Simulation summary

Within r2SCAN meta-GGA, Hf4In3Ti [P4/mmm, no. 123] is found to have a density of states at the Fermi energy including spin-orbit interaction of 0.86 per eV per atom.